Computed values

| compound | symmetry | method | result | experiment |
|---|---|---|---|---|
| Nb₄Re | I4/m, #87 | r2SCAN | density 10.75 g/cm³; energy above competing phases 17 meV/atom; cohesive energy 6.83 eV/atom; states at Fermi level 0.81 per eV per atom | - |
| RhIrO₄ | Cmmm, #65 | r2SCAN | density 9.46 g/cm³; energy above competing phases -9 meV/atom; cohesive energy 4.97 eV/atom; states at Fermi level 0.40 per eV per atom | - |
| Li7MgGa3Al4O15 | C2/m | r2SCAN | density 4.14 g/cm³; energy above competing phases 27 meV/atom; cohesive energy 5.25 eV/atom | - |
| ordered Mg₀.₇₅Zn₀.₂₅O | I4/mmm, #139 | r2SCAN | density 4.47 g/cm³; energy above competing phases 22 meV/atom; cohesive energy 4.86 eV/atom | - |
| Ba₃Ir₄B₄ | I4/mmm, #139 | r2SCAN+rVV10 | density 8.56 g/cm³; cohesive energy 6.18 eV/atom | - |
| Co₃Mn₄O₁₄ | R3, #146 | r2SCAN+U+rVV10 | density 4.80 g/cm³; energy above competing phases 134 meV/atom | - |
| K₂H₂C(CO₃) | P1̄, #2 | r2SCAN+rVV10 | density 2.12 g/cm³; cohesive energy 4.71 eV/atom | - |
| Co₈NiCu₆ | P3̄m1, #164 | r2SCAN | density 9.14 g/cm³; energy above competing phases 13 meV/atom; cohesive energy 4.38 eV/atom; states at Fermi level 0.56 per eV per atom | - |
| Sc2MoAl3 | R-3m | r2SCAN | density 4.08 g/cm³; energy above competing phases -6 meV/atom; cohesive energy 4.54 eV/atom; states at Fermi level 0.52 per eV per atom | - |
| MnIr2Au2Al | P4mm | r2SCAN | density 15.74 g/cm³; energy above competing phases 130 meV/atom; cohesive energy 5.04 eV/atom; states at Fermi level 0.48 per eV per atom | - |
| La₄Ni₃O₁₂ | C2/m, #12 | r2SCAN | density 6.97 g/cm³; cohesive energy 5.81 eV/atom | - |
| Sr3P2H4 | C2/m | r2SCAN+rVV10 | density 3.14 g/cm³; cohesive energy 3.29 eV/atom | - |
| Sc₃Hf₂N₅ | I4/mmm, #139 | r2SCAN+rVV10 | density 8.23 g/cm³; energy above competing phases 5 meV/atom; cohesive energy 7.22 eV/atom; states at Fermi level 0.18 per eV per atom | - |
| Be₃WN₄ | P6₃mc, #186 | r2SCAN | density 6.21 g/cm³; energy above competing phases -11 meV/atom; cohesive energy 5.79 eV/atom | - |
| GaSiAs | Imm2, #44 | r2SCAN | density 4.38 g/cm³; cohesive energy 3.74 eV/atom | - |
| Fe2AlB2 | Pbam | r2SCAN | density 5.95 g/cm³; energy above competing phases -57 meV/atom; cohesive energy 5.38 eV/atom; states at Fermi level 0.12 per eV per atom | - |
| tristrontium silicate (Sr₃SiO₅) | P4/ncc, #130 | r2SCAN | density 4.72 g/cm³; cohesive energy 5.91 eV/atom | - |
| Ti₃In₂C₂ | P3̄m1, #164 | r2SCAN | density 6.27 g/cm³; energy above competing phases 24 meV/atom; cohesive energy 5.61 eV/atom; states at Fermi level 0.39 per eV per atom | - |
| wurtzite indium arsenide | P6₃mc, #186 | r2SCAN | density 5.53 g/cm³; energy above competing phases 8 meV/atom; cohesive energy 3.02 eV/atom | InAs (F-43m): cohesive energy = 3.1 eV per atom (298 K); InAs (phase not stated): density = 5.67 g/cm³ (single crystal, 4 K) |
| Cr₅Si₂B₆ | Amm2, #38 | r2SCAN | density 5.33 g/cm³; energy above competing phases 58 meV/atom; cohesive energy 5.21 eV/atom; states at Fermi level 0.43 per eV per atom | - |
| NaCaLa₄Pt₆As₆ | C2, #5 | r2SCAN | density 9.28 g/cm³; energy above competing phases 24 meV/atom; cohesive energy 5.16 eV/atom; states at Fermi level 0.37 per eV per atom | - |
| Sr₃S₂F₂ | I2₁3, #199 | r2SCAN | density 3.27 g/cm³; cohesive energy 4.87 eV/atom | - |
| Cs₁₆Ag₇Bi₈InBr₄₈ | I4/m, #87 | HSEsol | density 4.98 g/cm³ | - |
| MgAl30O45 | R3 | r2SCAN | density 3.86 g/cm³; energy above competing phases 36 meV/atom; cohesive energy 6.36 eV/atom | - |
| Rh₇AsP₃ | I4/mmm, #139 | r2SCAN | density 8.84 g/cm³; energy above competing phases 39 meV/atom; cohesive energy 5.40 eV/atom; states at Fermi level 0.32 per eV per atom | - |
| Hf3NiPt2 | Cmcm | r2SCAN | density 15.30 g/cm³; energy above competing phases 17 meV/atom; cohesive energy 6.81 eV/atom | - |
| SiOS | C2, #5 | r2SCAN+rVV10 | density 2.09 g/cm³; energy above competing phases 78 meV/atom; cohesive energy 5.41 eV/atom | - |
| Ti₆PdGe | Pm3̄, #200 | r2SCAN | density 6.05 g/cm³; energy above competing phases 21 meV/atom; cohesive energy 4.91 eV/atom; states at Fermi level 1.07 per eV per atom | - |
| Dy2NF2 | P-3m1 | r2SCAN+rVV10 | density 9.17 g/cm³; energy above competing phases 97 meV/atom; states at Fermi level 0.22 per eV per atom | - |
| ZrNbSe | P4/nmm, #129 | r2SCAN+rVV10 | density 7.23 g/cm³; cohesive energy 6.11 eV/atom; states at Fermi level 0.535 per eV per atom | - |
| ZnInSb₂Se₄S₂ | P2₁/m, #11 | r2SCAN+rVV10 | density 5.20 g/cm³; energy above competing phases 90 meV/atom; cohesive energy 3.13 eV/atom; states at Fermi level 0.39 per eV per atom | - |
| GaCr8Te16 | P-3m1 | r2SCAN+rVV10 | density 6.44 g/cm³; energy above competing phases 37 meV/atom; cohesive energy 3.29 eV/atom; states at Fermi level 0.33 per eV per atom | - |